Calculated properties

r2SCAN run on CGa2NNb4 [P-3m1, no. 164] finished: CIE L* = 77, CIELAB red-green coordinate a* = 3, CIELAB b* = -1, CIELAB chroma = 3
r2SCAN+rVV10 run on Ba2AgAuBi2 [P-6m2] finished: CIE L* = 78, CIELAB red-green coordinate a* = -2, CIELAB b* = 11, CIELAB chroma = 11
r2SCAN run on GaMn3Pd4 [I4/mmm, no. 139] finished: CIE L* = 79, CIELAB red-green coordinate a* = 0.00, CIELAB b* = -1, CIELAB chroma = 1
r2SCAN run on La2Cu4Ga3Si [P-4m2] finished: CIE L* = 78, CIELAB red-green coordinate a* = 0.00, CIELAB b* = 2, CIELAB chroma = 2
r2SCAN+rVV10 run on S2V3 [I4/mmm, no. 139] finished: CIE L* = 73, CIELAB red-green coordinate a* = 2, CIELAB b* = -1, CIELAB chroma = 3
r2SCAN+U run on LaNiO3 [I4/mcm] finished: CIE L* = 46, CIELAB red-green coordinate a* = 8, CIELAB b* = 4, CIELAB chroma = 9
r2SCAN run on Al4NbPt5 [Pmmm, no. 47] finished: CIE L* = 79, CIELAB red-green coordinate a* = 3, CIELAB b* = 8, CIELAB chroma = 9
r2SCAN run on Al11Re4 [P-1, no. 2] finished: CIE L* = 74, CIELAB red-green coordinate a* = -2, CIELAB b* = -1, CIELAB chroma = 2
r2SCAN run on EuHfRh2 [P4/mmm, no. 123] finished: CIE L* = 74, CIELAB red-green coordinate a* = 4, CIELAB b* = 4, CIELAB chroma = 5
r2SCAN run on Au2La3Pd3 [P-62m, no. 189] finished: CIE L* = 69, CIELAB red-green coordinate a* = 1, CIELAB b* = -2, CIELAB chroma = 2
r2SCAN+rVV10 run on AsPr [P4/mmm, no. 123] finished: CIE L* = 75, CIELAB red-green coordinate a* = -3, CIELAB b* = 2, CIELAB chroma = 4
r2SCAN run on LaNiOP [P4/nmm, no. 129] finished: CIE L* = 59, CIELAB red-green coordinate a* = 3, CIELAB b* = -2, CIELAB chroma = 4